Q: What does rev-vdW-DF2//r2SCAN+rVV10 give for the reaction Ru(EtCp)(dmpd) → C14H19Ru* + H* (by C-H scission; Ru(EtCp)(dmpd) = (2,4-dimethylpentadienyl)(ethylcyclopentadienyl)ruthenium) on clean Ru(0001) (simulation cell cross-section 1.01 nm²) (remark: not checked against measurements)?
A: The reaction energy (from the separated reactants to the adsorbed products, with the surface annealed) is -2.00 eV.

Task: estimate the r2SCAN+rVV10//rev-vdW-DF2 result for the reaction N2H4* → 2 NH2* on Mo(110) precovered with 10.7 F per nm² (1.12 nm² cell) (remark: not checked against measurements; the layer has a lower arrangement that the search missed).
Answer: reaction energy (each species adsorbed separately) -2.41 eV